Computed values

Within r²SCAN, Mn migration by the vacancy mechanism in V2N in P-31m (on V's site, paired with a vacancy of V) is found to have a Bader charge of Mn in the lowest-energy configuration of 0.60 e, a magnetic moment of the manganese atom in the minimum-energy configuration of 2.77 μB, a ground-state relaxation volume of -2.8 Å^3 and a d_min(Mn-N) in the lowest-energy configuration of 1.94 angstrom. Mn at an interstitial site (Mn_i) in NbSi2 in P6222, No. 180 was studied in r²SCAN, where its partial charge on manganese from Bader analysis equals -1.02 e, its Mn magnetic moment equals 0.84 μB, its relaxation volume equals 14.6 Å^3, its nearest Mn–Si separation equals 2.14 angstrom and its nearest Mn–Nb separation equals 2.67 angstrom. Within r²SCAN, Mn at an interstitial site (Mn_i) in NbN in P-6m2, No. 187 is found to have a partial charge on manganese from Bader analysis of 0.02 e, a Mn magnetic moment of 0 μB, a relaxation volume of 15.3 Å^3 and a nearest Mn–N separation of 1.75 angstrom. Within r²SCAN, interstitial Mn (Mn_i) diffusion in MoSi2 in I4/mmm, No. 139 is found to have a Bader charge of Mn in the lowest-energy configuration of -1.17 e, a magnetic moment of the manganese atom in the minimum-energy configuration of 1.89 μB, a ground-state relaxation volume of 20.4 Å^3, a d_min(Mn-Si) in the lowest-energy configuration of 2.10 angstrom and a d_min(Mn-Mo) in the lowest-energy configuration of 2.49 angstrom. Within r²SCAN, manganese at the carbon position in hexagonal molybdenum carbide MoC in #187 is found to have a partial charge on manganese from Bader analysis of -0.12 e, a Mn magnetic moment of 0 μB, a relaxation volume of 9.2 Å^3, a nearest Mn–C separation of 2.10 angstrom and a nearest Mn–Mo separation of 2.22 angstrom.